Simulation summary

crystal, theory, remark, calculated E_Tauc [eV]
amorphous Ge16As9Si7Se68, r2SCAN with HSE06's shift, "a learned potential made the glass; this method failed a lab check: Tauc gap, between like materials", 1.85